Within r2SCAN+rVV10, lone K atom on a substrate-free h-BN monolayer having a single vacancy at an B site (at the highest point of the minimum-energy path through the sheet) is found to have a deformation energy of the sheet of 2.44 eV.

one Li atom on free-standing monolayer 1H-MoS2 with two S vacancies, one in each face and as close as they can be, at 2% biaxial tension (at the transition state for passing through) was studied in r2SCAN+rVV10 (remark: the path crosses beside the opening), where its deformation energy of the sheet equals 2.14 eV.

one Ru atom on free-standing monolayer 1T-PtS2 with one S vacancy in the upper face (at the transition state for passing through) was studied in r2SCAN+rVV10, where its deformation energy of the sheet equals 4.81 eV.

one W atom on free-standing monolayer 1H-MoS2 with a vacancy of one Mo and three of its S neighbours (cut from the upper face) (at the transition state for passing through) was studied in r2SCAN+rVV10, where its deformation energy of the sheet equals 2.45 eV.

one tantalum atom on free-standing monolayer 1H-WS2 with a vacancy of one tungsten and three of its sulfur neighbours (cut from the upper face) (at the highest point of the minimum-energy path through the sheet) was studied in r2SCAN+rVV10, where its deformation energy of the sheet equals 1.26 eV.

one Ag atom on suspended single-layer 1H-WS2 with two adjacent S2 double vacancies, each an empty column (at the highest point of the minimum-energy path through the sheet) was studied in r2SCAN+rVV10, where its deformation energy of the sheet equals 2.45 eV.

Within r2SCAN+rVV10, one K atom on free-standing pristine monolayer 1H-WSe2 (at the transition state for passing through) is found to have a deformation energy of the sheet of 6.94 eV.

one Ru atom on free-standing pristine monolayer 1T-HfSe2 (at the transition state for passing through) was studied in r2SCAN+rVV10, where its deformation energy of the sheet equals 2.20 eV.

one Mn atom on free-standing single-layer h-BN with an SW (55-77) defect (at the highest point of the minimum-energy path through the sheet) was studied in r2SCAN+rVV10 (remark: the atom heals the defect), where its deformation energy of the sheet equals 1.07 eV.

Au single atom on a free-standing 1H-MoTe2 monolayer with a single O-for-Te substitution in the top Te layer (at the highest point of the minimum-energy path through the sheet) was studied in r2SCAN+rVV10, where its deformation energy of the sheet equals 3.42 eV.

one Ru atom on free-standing graphene with a divacancy whose 4 rim atoms each carry one H (at the transition state for passing through) was studied in r2SCAN+rVV10, where its deformation energy of the sheet equals 1.65 eV.

Within r2SCAN+rVV10, one In atom on suspended single-layer h-BN with a double vacancy (at the highest point of the minimum-energy path through the sheet) is found to have a deformation energy of the sheet of 2.08 eV.

single Ag atom on freestanding 1H-MoS2 monolayer with one S vacancy in the top S layer (at the highest point of the minimum-energy path through the sheet) was studied in r2SCAN+rVV10, where its deformation energy of the sheet equals 6.00 eV.

lone molybdenum atom on a free-standing one-layer 1T-SnS2 membrane with two S vacancies, one in each face and as near each other as possible (at the highest point of the minimum-energy path through the sheet) was studied in r2SCAN+rVV10, where its deformation energy of the sheet equals 4.14 eV.

Within rev-vdW-DF2, isolated Fe atom on a suspended pristine 1H-NbS2 monolayer (at the highest point of the minimum-energy path through the sheet) is found to have a deformation energy of the sheet of 3.21 eV.

isolated Sb atom on a suspended pristine 1H-NbS2 monolayer (at the highest point of the minimum-energy path through the sheet) was studied in rev-vdW-DF2, where its deformation energy of the sheet equals 6.20 eV.

Within r2SCAN+rVV10, one Ar atom on free-standing monolayer 1H-WS2 with two S vacancies, one in each face and as close as they can be (TS geometry for crossing the membrane) (remark: bonds of the sheet break open; new bonds form within the sheet; an electronic state is unsure) is found to have a deformation energy of the sheet of 5.57 eV and a net spin moment of 0.00 μB.

isolated Pt atom on a suspended pristine 1H-WSe2 monolayer (at the highest point of the minimum-energy path through the sheet) was studied in r2SCAN+rVV10, where its deformation energy of the sheet equals 5.96 eV.

In single atom on a free-standing 1H-WSe2 monolayer with a single O-for-Se substitution in the top Se layer (at the highest point of the minimum-energy path through the sheet) was studied in r2SCAN+rVV10, where its deformation energy of the sheet equals 6.66 eV.

Within r2SCAN+rVV10, one Cu atom on free-standing pristine monolayer 1H-MoSe2 (at the transition state for passing through) is found to have a deformation energy of the sheet of 2.81 eV.

Within r2SCAN+rVV10, an isolated Au atom on suspended defect-free single-layer 2H-MoS2, strained 6% biaxially in tension (at the highest point of the minimum-energy path through the sheet) is found to have a deformation energy of the sheet of 4.04 eV.

one Ne atom on free-standing monolayer 1H-WS2 with two S vacancies, one in each face and as close as they can be (at the transition state for passing through) was studied in r2SCAN+rVV10 (remark: bonds of the sheet break open; new bonds form within the sheet), where its deformation energy of the sheet equals 5.18 eV and its net spin moment equals 0.00 μB.

one Na atom on free-standing monolayer 1H-MoS2 with one S vacancy in the upper face, at 2% biaxial tension (at the transition state for passing through) was studied in r2SCAN+rVV10, where its deformation energy of the sheet equals 5.00 eV.

single Ni atom on freestanding 1H-MoTe2 monolayer with one Te vacancy in the top Te layer (at the highest point of the minimum-energy path through the sheet) was studied in r2SCAN+rVV10, where its deformation energy of the sheet equals 1.16 eV.